Calculated properties

interstitial Ag atom in amorphous hydrogenated silicon nitride, a-SiN:H, containing 20 at.% H, charge state +1, EF at midgap, averaged over the lowest-energy site of each cell
functional: HSE06 on r²SCAN geometries
remark: not checked against measurements; the glass is a bond-switching model; the glass settled further in some cells; the guest binds to a flaw of the glass in some cells
E_sol (ref. free Ag atom): -0.93 eV